Cu₂Ga₂Se₃S [C2, monoclinic]; HSE06 hybrid DFT; atomic volume 21.3 Å³/atom
orthorhombic LaBO₃; r²SCAN's bands fitted to HSE06's (with spin-orbit coupling); energy gap Eg of the band structure used, at the HSE06+SOC level 6.67 eV
scheelite-type YAsO₄, temperature: 300, grain: 20, mass of: Y, mass: 175.0; Boltzmann equation in r²SCAN, with Y's mass set to 175; average lattice thermal conductivity at 300 K for a grain size of 20 nm (BTE, r2SCAN, atomic mass of one element modified) 3.38 W/(m K)
Sc2GeO5 [C2/c]; r²SCAN+rVV10; theoretical density 4.08 g/cm3; formation energy with respect to competing phases 57 meV/atom; cohesion energy 6.47 eV atom⁻¹
Ca3Al2Ge2 [Immm], (001) surface; r2SCAN meta-GGA; surface energy γ 0.54 J/m²
Ta3N5 [Cmcm]; r2SCAN meta-GGA; theoretical density 9.94 g/cm3; formation energy with respect to competing phases -114 meV/atom; cohesion energy 7.22 eV atom⁻¹; vs experimental value: density = 9.85 g/cm³
actinium antimonide (AcSb) [Fm3̄m, cubic]; HSE06 hybrid DFT; calculated minimum direct energy gap 0.63 eV
Zn2PbSiP4 [I-4], temperature: 300, mass of: Pb, mass: 118.7; Boltzmann equation in the hybrid HSE06, with Pb's mass set to 118.7; direction-averaged lattice thermal conductivity κ_lat at 300 K from the HSE06 phonon BTE with one element's atomic mass altered 22.30 W/(m K); lattice thermal conductivity along the most conductive direction at 300 K from the Boltzmann transport equation (HSE06, atomic mass of one element changed) 23.08 W/(m K); lowest directional κL at 300 K from the HSE06 phonon Boltzmann transport equation with one element's mass modified 20.74 W/(m K); ratio of maximum to minimum directional lattice thermal conductivity at 300 K from the Boltzmann transport equation with HSE06 and a modified atomic mass for one element 1.11; mean lattice thermal conductivity κl at 300 K from HSE06 Boltzmann transport, with all elements monoisotopic and one assigned a different mass 22.88 W/(m K); HSE06-BTE average phonon linewidth normalized by frequency at 300 K with mass substitution on one element 0.86 %
Sr₄SeS₃ [C2/m, monoclinic]; strained cells' levels (r²SCAN, without spin-orbit coupling); electron deformation potential 4.0 eV
Mn2Ir [Cmcm]; Meep, on r²SCAN; dense L/S contrast of the mask 92.8 %; two-pitch best-focus delta of the mask 12.7 nm
LaN2 [C2/c]; rev-vdW-DF2; atomic volume 14.5 Å³/atom
lutetium molybdenum oxide (LuMoO₄) [C2/c, monoclinic]; r²SCAN0; enthalpy of formation -2.92 eV atom⁻¹
ZnNi₂O₃(O₂) [C2/m, monoclinic]; r2SCAN meta-GGA; luminous transmittance in daylight (10 nm film) 64 %; negative of the ratio of the real to the imaginary part of the permittivity at 633 nm 0.00; optical reflectivity at a wavelength of 633 nm 25 %; polarization-dependent reflectance difference (633 nm) 22 points; avg. imaginary dielectric constant from band-to-band transitions (800–2500 nm) 9.8; ⟨σ_abs⟩/V over the 700–1350 nm band for a small sphere in H₂O 8.8 μm² per μm³
Hf(CN₂)₂ [Pbcn, orthorhombic]; HSEsol; enthalpy of formation -0.58 eV atom⁻¹
MgAl2SiN4 [I-42m]; PBEsol, with the gap widened to HSE06's; optical dielectric constant ε∞ with the gap opened to match HSE06 4.1; total (electronic + ionic) dielectric constant with the gap shifted to that of HSE06 8.0
InSb₂Te₄ [R3̄m, rhombohedral]; DFT (PBEsol); logarithmic average phonon frequency ω_log 8.5 meV; intrinsic London penetration depth 69 nm; clean-limit coherence length 82 nm; relative spread of the superconducting gap Δk across the Fermi surface 23 %; λ⟨ω²⟩ 87 meV²
InTi3N2 [P63/mmc], (20-23) surface; r2SCAN meta-GGA; surface energy γ 1.71 J/m²
Nb4C3 [C2/m], spin-orbit: if heavy; anisotropic Eliashberg theory in r²SCAN; anisotropic Eliashberg Tc (r2SCAN, with any spin-orbit correction) 1.4 K
Sc₂TeSe₂ [Immm, orthorhombic]; r²SCAN+rVV10; G-modulus 32 GPa; Young's modulus of elasticity 79 GPa
(213̄0) stillwellite-type BaBAsO₅ surface; r2SCAN meta-GGA; surface energy γ 0.59 J/m²
Ba3Ru2O9 [R-3c]; r²SCAN, with independent particles; k_film(365 nm) 0.98; 365 nm refractive index (RI) of the film 2.20
Ag₂TeO₃ [P2₁/c, monoclinic]; r2SCAN meta-GGA; G-modulus 8 GPa; Young's modulus of elasticity 23 GPa
calcium titanium nitride (CaTiN₂) [P4/nmm, tetragonal]; DD-r²SCANH; calculated bandgap energy 2.07 eV
Ti₂NbAl₅ intermetallic [P4/mmm, tetragonal]; r2SCAN meta-GGA; enthalpy of formation -0.42 eV atom⁻¹
BeGeP₂ [I4̄2d, tetragonal]; r²SCAN+rVV10; bulk modulus B0 93 GPa
calcium cadmium oxide (Ca₃CdO₄) [Imm2, orthorhombic]; HSE06 hybrid DFT; calculated minimum direct energy gap 3.72 eV; theoretical density 3.83 g/cm3; formation energy with respect to competing phases 64 meV/atom
tin selenide (SnSe₃) [P2₁/m, monoclinic], (101̄)-oriented surface; r²SCAN+rVV10; surface energy γ 0.24 J/m²
Mn6Rh6Ga3Ge [R-3m]; r2SCAN meta-GGA; theoretical density 9.25 g/cm3; formation energy with respect to competing phases 12 meV/atom; cohesion energy 4.57 eV atom⁻¹; density of states at the Fermi level 0.35 per eV per atom
barium cobalt oxide (Ba₂CoO₃) [Immm, orthorhombic]; r²SCAN+rVV10; net spin moment 0.00 μB per atom
ScMg2Al [P4mm]; r²SCAN, Reuss's bound at 300 K; r2SCAN Reuss-averaged bulk modulus at 300 K 49.5 GPa
yttrium bismuth sulfide (YBi₃S₆) [R3̄, rhombohedral]; HSE06 hybrid DFT; calculated bandgap energy 2.33 eV
Sc4Ni4Ge7 [I4/mmm], (211) surface, no spin; r2SCAN meta-GGA; surface energy γ 1.37 J/m²